First-principles data

formula, space group, functional, calculated band gap [eV]
C₄H₄O₄N₄, Pna2₁, HSE06, 3.38